Simulation summary

AlNbC2 (No. 186)
functional: GGA-PBEsol
remark: doubtful: the gap is so narrow that the bands may be inverted
effective mass of electrons: 0.36 m₀

AlSiGeTaO8 (No. 119)
functional: LDA
effective mass of electrons: 0.92 m₀

Tl2CO3 (C2/m), +1.5% biaxial strain in the (010) plane
functional: AM05
effective mass of electrons: 0.52 m₀

ordered W0.75Mo0.25S2 (No. 25), -1.5% biaxial strain in the (010) plane, other dimensions held
functional: GFN1-xTB (tight binding)
effective mass of electrons: 1.08 m₀